First-principles data

We ran HSE06 on iron sesquioxide (space group C2/m) and found that its theoretical direct band gap is 3.48 eV and its crystallographic density Dx is 3.85 g/cc. When Fe2O3 (corundum, R-3c) is measured, the smallest direct gap is 2.58 eV (photoelectrochemical spectral response). When Fe2O3 (trigonal, R-3c) is measured, the density is 5240 kg/m³ (293 K).

When Tl2TiO5 (space group C2/m) is calculated with HSE06, the theoretical direct band gap is 1.88 eV, the theoretical E_gap with SO coupling is 1.83 eV, the crystallographic density Dx is 8.73 g/cc and the E_compound − E_competing phases is 10 meV atom⁻¹.

We ran HSE06 on CsSeH (space group Cmc21) and found that its theoretical direct band gap is 3.83 eV, its theoretical E_gap with SO coupling is 3.73 eV, its crystallographic density Dx is 3.58 g/cc and its E_compound − E_competing phases is 11 meV atom⁻¹.

We ran HSE06 on Bi4W3O15 (space group Ima2) and found that its theoretical direct band gap is 3.27 eV and its theoretical E_gap with SO coupling is 3.24 eV.